According to DFT-r2SCAN, hexagonal ZnMoN<sub>2</sub> [P6<sub>3</sub>mc] has a density ρ of 7.51 g/cm3, an energy relative to competing phases of 16 meV atom⁻¹ and an energy of cohesion of 4.58 eV per atom.
According to DFT-r2SCAN, Hf2Nb2Si4Sb2TeS [P4mm] has a density ρ of 7.78 g/cm3, an energy of cohesion of 5.25 eV per atom and a DOS(E<sub>F</sub>) of 0.16 per eV per atom.
At the r2SCAN+rVV10 level, Cs8PdI6 [P4/mmm] shows a density ρ of 4.48 g/cm3, an energy relative to competing phases of 48 meV atom⁻¹ and an energy of cohesion of 2.69 eV per atom.
According to r2SCAN+D4, trigonal Nb<sub>9</sub>C<sub>3</sub>P<sub>5</sub>SBr [P3m1] has a density ρ of 6.56 g/cm3, an energy relative to competing phases of 33 meV atom⁻¹ and a DOS(E<sub>F</sub>) of 0.30 per eV per atom.
According to DFT-r2SCAN, tetragonal ZrBe<sub>2</sub> [I4<sub>1</sub>/amd] has a density ρ of 4.41 g/cm3, an energy relative to competing phases of 65 meV atom⁻¹, an energy of cohesion of 4.57 eV per atom and a DOS(E<sub>F</sub>) of 0.74 per eV per atom. In the lab, ZrBe2 (P6/mmm) shows a density of 4.429 g/cm³ (X-ray density).
At the DFT-r2SCAN level, hexagonal HfTaC<sub>2</sub> [P6<sub>3</sub>/mmc] shows a density ρ of 13.58 g/cm3, an energy relative to competing phases of 81 meV atom⁻¹, an energy of cohesion of 8.24 eV per atom and a DOS(E<sub>F</sub>) of 0.53 per eV per atom. Experiment gives Ta0.5Hf0.5C (alloy, rock salt, Fm-3m) a density of 13.6 g/cm³ (X-ray diffraction).
At the DFT-r2SCAN level, triclinic In<sub>8</sub>Al<sub>8</sub>Se<sub>7</sub>S<sub>9</sub> [P-1] shows a density ρ of 3.77 g/cm3, an energy relative to competing phases of 59 meV atom⁻¹ and an energy of cohesion of 3.76 eV per atom.
According to DFT-r2SCAN, rhombohedral Sc<sub>4</sub>Ge<sub>2</sub>AsSe [R-3m] has a density ρ of 4.79 g/cm3, an energy relative to competing phases of 77 meV atom⁻¹, an energy of cohesion of 4.92 eV per atom and a DOS(E<sub>F</sub>) of 0.42 per eV per atom.
At the r2SCAN+rVV10 level, tetragonal W<sub>23</sub>Sn<sub>3</sub>Bi<sub>3</sub> [P4/nmm] shows a density ρ of 15.83 g/cm3, an energy relative to competing phases of 42 meV atom⁻¹, an energy of cohesion of 7.24 eV per atom and a DOS(E<sub>F</sub>) of 0.41 per eV per atom.
At the DFT-r2SCAN level, cubic CdIr<sub>2</sub>Se<sub>4</sub> [Fd-3m] shows a density ρ of 8.75 g/cm3, an energy relative to competing phases of 11 meV atom⁻¹ and an energy of cohesion of 4.11 eV per atom.
At the DFT-r2SCAN level, rhombohedral Zr<sub>5</sub>C<sub>4</sub>O [R-3m] shows a density ρ of 6.67 g/cm3, an energy relative to competing phases of 49 meV atom⁻¹, an energy of cohesion of 7.56 eV per atom and a DOS(E<sub>F</sub>) of 0.30 per eV per atom.
At the r2SCAN+rVV10 level, chalcopyrite BeCN<sub>2</sub> shows a density ρ of 3.35 g/cm3 and an energy of cohesion of 5.83 eV per atom.
At the r2SCAN+U+rVV10 level, orthorhombic LiNi<sub>2</sub>ScO<sub>4</sub> [Cmmm] shows a density ρ of 5.16 g/cm3 and an energy relative to competing phases of 37 meV atom⁻¹.
According to DFT-r2SCAN, rhombohedral CrSi<sub>2</sub>P<sub>4</sub> [R3m] has a density ρ of 2.93 g/cm3 and an energy of cohesion of 4.01 eV per atom.
According to DFT-r2SCAN, Pm4O5Se [P-3m1] has a density ρ of 7.26 g/cm3 and an energy relative to competing phases of 16 meV atom⁻¹.
According to DFT-r2SCAN, cubic Si<sub>31</sub>C<sub>33</sub> [P-43m] has a density ρ of 3.23 g/cm3, an energy relative to competing phases of 51 meV atom⁻¹ and an energy of cohesion of 6.43 eV per atom.